{"compound": "hydroxylated MgO(111), with 13.1 bridging OH per nm²", "system": "reaction O-H* + ZnEt2 → O-ZnEt* + C2H6 (first ligand exchange), simulation cell of area 0.91 nm²", "method": "r2SCAN+rVV10", "remark": "charges from the smooth valence density", "q_Bader(reacting H) at the TS [e]": 0.48, "q_Bader(reacting Zn) at the TS [e]": 1.04, "q_Bader(reacting C) at the TS [e]": -0.28}
{"compound": "hexagonal La₂O₃(0001) hydroxylated to 10.0 OH/nm²", "system": "reaction O-H* + WF6 → O-WF5* + HF (first ligand exchange), surface supercell of 1.20 nm²", "method": "r2SCAN+rVV10", "remark": "other bonds change too", "net Bader charge of the reacting H atom at the saddle point [e]": 0.66, "net Bader charge of the reacting W atom at the saddle point [e]": 3.31, "net Bader charge of the reacting F atom at the saddle point [e]": -0.72}